formula, symmetry, method, remark, result
KTlBe2F8, C2/m, HSE06, -, theoretical lowest direct bandgap 5.21 eV; theoretical electronic band gap Eg with SOC included 5.15 eV; theoretical smallest direct gap including spin–orbit coupling (SOC) 5.22 eV
Sc6AgAu5, Cmmm, r2SCAN, -, real part of the dielectric function at 633 nm -3.2; imaginary part of the dielectric constant at a wavelength of 633 nm 6.1
RbAu(SeO4)2, C2/m, HSE06, -, theoretical bandgap 3.19 eV
RhAl4, C2/c, r2SCAN, -, electronic density of states at the Fermi level N(EF) 0.22 per eV per atom
Zr2SnSiTe2, P-4m2, r2SCAN, -, Im ε_inter at ħω = 0.5 eV 28; Im ε_inter at ħω = 0.75 eV 8.2; Im ε_inter at ħω = 1 eV 13; Im ε_inter at ħω = 1.25 eV 14; Im ε_inter at ħω = 1.5 eV 18; Im ε_inter at ħω = 2 eV 17
RbReF6, R-3m, r2SCAN shifted to the HSE06 gap, -, long-wavelength limit of the optical refractive index n∞ 1.55; electronic part of the relative permittivity (εel) 2.41; 589 nm refractive index 1.46; Δn(λ → ∞) 0.026; refractive-index anisotropy at 589 nm 0.207; optical absorption edge at 1 μm⁻¹ (direct transitions only) 1.97 eV
NdOsH5, Cmcm, r2SCAN, 4f levels left out, theoretical bandgap 1.74 eV
ZrTiNb, C2/m, r2SCAN, -, Zr 4d partial density of states at the Fermi level per eV per Zr atom 0.96; Ti 3d partial density of states at the Fermi level per eV per Ti atom 1.09; Nb 4d partial density of states at the Fermi level per eV per Nb atom 0.91
Zr2RuPdBi2, I-42d, r2SCAN, -, mean Bader basin volume V_Bader of Zr 16.0 Å^3; mean Bader basin volume V_Bader of Ru 22.8 Å^3; mean Bader basin volume V_Bader of Pd 22.5 Å^3; mean Bader basin volume V_Bader of Bi 28.2 Å^3
Cs2PbTeSe, P21/m, r2SCAN+rVV10, -, band center ε_5s − E_VBM of occupied Te states -9.89 eV; 5p orbital population per Te atom (occupied states) 4.8; band center ε_5p − E_VBM of occupied Te states -1.16 eV; 4p orbital population per Se atom (occupied states) 5.0; band center ε_4p − E_VBM of occupied Se states -1.12 eV
Tl2Ni3Se4, Fmmm, r2SCAN, -, electron effective mass me* along the c direction 0.30 m0; electron mass parallel to the a-axis 0.45 m0; effective electron mass in the b direction 0.93 m0
MgHfP2, R-3m, r2SCAN, -, E_f -1.06 eV per atom